Calculated properties

Cu5Zn2Ge (space group I4/mmm) | revTPSS | V/N: 12.2 Å³ per atom
Cd4TeSe3 (space group R3m) | r2SCAN+rVV10 | V/N: 29.9 Å³ per atom
HfTiAl (space group P6_3/mmc), (10-10) facet | GGA-PBEsol | work function: 3.80 eV
Y3ZnN (space group Pnma) | r²SCAN | density: 5.41 g/cm^3 | decomposition energy (negative if stable): -30 meV per atom | cohesion energy: 4.70 eV/atom | electronic density of states at the Fermi level N(EF): 0.10 per eV per atom